DFT results

MGGAC gives a Mn atom occupying a Ti lattice site in cubic strontium titanate (substituted fraction x = 1/8) a net spin moment of the cell of 3.001 μB and a largest spin moment on one atom of 2.745 μB.
When MoS2 (P63/mmc) is measured, a = 3.16 Å (2H). r2SCAN+rVV10 predicts that molybdenite (molybdenum disulfide) (space group P63/mmc) has a lattice constant a of 3.173 Å and a lattice constant c of 12.44 Å.
HSE12s+SOC gives a neutral Cl-on-Os antisite in a sheet of Cl2O2Os (20 atoms per supercell) a work function of 7.80 eV.
PBEsol predicts that a (110) film of AgW6 (thickness ≈ 8 Å, indexed as {521} in the underlying cubic cell) has a density of states within about 0.2 eV of the Fermi level of 0.853 states/eV per atom.
HISS gives Bi2O6PdSr (space group R3) a calculated widest gap near the Fermi level of 3.035 eV and a calculated gap between filled and empty levels of 3.035 eV.
HISS gives the Ni6PtZn2 (100) surface (space group C2/m) (7.6-Å-thick slab) a density of states within about 0.2 eV of the Fermi level of 0.203 states/eV per atom, a spin polarisation near the Fermi level of 6.75 % and a largest spin moment on one atom of 0.990 μB.
HSE06 gives a Pt atom occupying a Ti lattice site in AlB2-type titanium diboride (substituted fraction x = 1/8) a density of states within about 0.4 eV of the Fermi level of 0.128 states/eV per atom.
LAK gives a neutral As vacancy defect (site 4 of 5) in Al5As5GaSb (space group Pm) (48 atoms per supercell) a net spin moment of the cell of 1 μB and a largest spin moment on one atom of 0.068 μB.
optB86b-vdW gives the (010) surface of Mg6SSe5 (space group C2/m) (5.7 Å film) (remark: doubtful: it includes the strain energy of another functional's geometry) a surface energy of 1.02 J/m2.
r²SCAN predicts that Br2CaH2O2Pb (space group Cm) has a lattice constant a of 11.49 Å, a lattice constant b of 3.939 Å and a lattice constant c of 7.368 Å.
vdW-DF predicts that monoclinic titanium monoxide (remark: doubtful: the average over energy may be far from the value at the Fermi level itself, and can even change the other way) has a density of states within about 0.4 eV of the Fermi level of 0.441 states/eV per atom.
r2SCAN+D4 gives a N atom occupying an O lattice site in ClCuO2Sr2 (space group R-3m) (substituted fraction x = 1/8) a substitution energy of 4.86 eV.
MACE-MPA-0 (machine-learned potential) predicts that Al3Ga2RuSc3 (space group P-62m) has a bulk modulus of 89 GPa.
r2SCAN+rVV10+SOC gives a Te atom occupying a Se lattice site (site 1 of 3) in S3Se3Sn2Ta (space group P3m1) (substituted fraction x = 1/12) a density of states within about 0.4 eV of the Fermi level of 0.258 states/eV per atom.
LDA predicts that a Nb atom occupying a Sc lattice site in cubic Laves phase Ni2Sc (substituted fraction x = 1/8) (remark: doubtful: it includes the strain energy of another functional's geometry) has a substitution energy of 1.20 eV.
rVV10 predicts that S8Sn2TaTi (space group P2/m) has a bulk modulus of 38 GPa.
PBEsol predicts that a neutral C interstitial in Ru4Al3B2 (space group P4/mmm) (36-atom cell, from the pure elements) has a defect formation energy of 2.78 eV.
r²SCAN predicts that the La3Pd2Sn4 (010) surface (space group C2/m) (4.7-Å-thick slab) has a mean distance to the nearest neighbour of 2.748 Å, a distance between the film's outermost nuclei of 3.019 Å and a shortest distance between two atoms of 2.598 Å.
LDA gives a (001) film of BiClF2 (about 14 Å thick, orientation given in the ordered crystal's axes, with bromine in place of the outermost fluorine) an ionization energy of 7.57 eV.
MACE-MPA-0 (machine-learned potential) gives a neutral Ag-on-Sc antisite (4-fold site) in AgSc6Te2 (space group P-62m) (27-site supercell, all Δμ = 0 relative to the elemental phases) a defect formation energy of 0.42 eV.
optB88-vdW gives Ag3AuSc2 (space group P4mm) a density of states within about 0.4 eV of the Fermi level of 0.419 states/eV per atom.
PET-OMat-S+D3(BJ) (machine-learned potential) predicts that Na substituting for Ba in BaCuSi2P3 (space group P21/m) (1 in 6) has a substitution energy of 2.07 eV.
PBEsol predicts that the (110) surface of Rb4KI5 (space group I4/mmm) (14.5 Å film) has an ionization energy of 5.64 eV.
r²SCAN gives a Hf atom occupying a Cd lattice site in cadmium telluride (substituted fraction x = 1/16) (remark: doubtful) a substitution energy of 1.52 eV.
EAM (force field) gives the Al4Ta2Zr (101) surface (space group I4/mmm) (4.2-Å-thick slab) a surface energy of 1.22 J/m2.
PBEsol gives a neutral Bi vacancy defect (site 2 of 3) in Ba5Bi3O (space group Fmmm) (36 atoms per supercell) a calculated widest gap near the Fermi level of 0.213 eV.
r2SCAN+SOC predicts that the (11-20) surface of Ga4AlP3As2 (space group R3m) (3.9 Å film) has a calculated band gap of 2.13 eV.
rev-vdW-DF2 predicts that Br4CdGe (space group C2/m) (remark: doubtful) has a hole mass (harmonic mean over directions) of 1.344 m_e.
PBEsol gives a neutral Zn-on-Fe antisite in Fe2ZnAl (space group P4/mmm) (32-atom cell) a density of states within about 0.4 eV of the Fermi level of 0.724 states/eV per atom, a spin polarisation near the Fermi level of -56.32 % and a largest spin moment on one atom of 2.147 μB.
HSE06 predicts that the AsBaBiCaCd (010) surface (space group Cmc21) (9.3-Å-thick slab) has an electron affinity of 1.96 eV.
LDA predicts that a P atom occupying a S lattice site (next to 2 Ag and 2 Ga) in AgGa2IS3 (space group Cm) (substituted fraction x = 1/15) has a calculated gap between filled and empty levels of 0.075 eV.
PET-MAD-S 1.6+D3(BJ) (machine-learned potential) gives Ga3Al2SbN3As3 (space group P31m) (remark: without LO-TO splitting) a top optical phonon of 651 cm-1.